Task: estimate the r2SCAN+rVV10 result for Fm-3m ZrO2(111) on C2/m As2Te3(001).
Answer: work per unit area to separate the interface into two free surfaces 0.30 J/m², shortest nearest-neighbor distance across the interface 2.74 angstrom and interface dipole Δ 0.13 eV

Task: estimate the r2SCAN+rVV10 result for the K (110)/ZrH₂ (101) interface.
Answer: work per unit area to separate the interface into two free surfaces 0.66 J/m², shortest nearest-neighbor distance across the interface 2.67 angstrom and contact potential difference Φ(K) − Φ(ZrH₂) -1.39 eV

Task: estimate the r2SCAN+rVV10 result for the Hf (10-10)/La₂O₂Se (01-11) interface (remark: this method failed a lab check: work of separation).
Answer: work per unit area to separate the interface into two free surfaces 1.66 J/m²

Q: What does r2SCAN+rVV10 give for the ZnGa₂S₄ (100)/ZrS₃ (001) interface?
A: The work per unit area to separate the interface into two free surfaces is 0.15 J/m², the shortest nearest-neighbor distance across the interface is 3.42 angstrom and the interface dipole Δ is -0.01 eV.